* ordered W<sub>0.5</sub>Mo<sub>0.5</sub>S<sub>0.5</sub>Se<sub>1.5</sub> (No. 26), 2D sheet, 1 layer thick: HSE06+D3 calculated lowest direct bandgap 2.168 eV
* Sc<sub>2</sub>MnRh<sub>3</sub> (No. 65): DFT-PBEsol net magnetic moment μ 0.7 μB per atom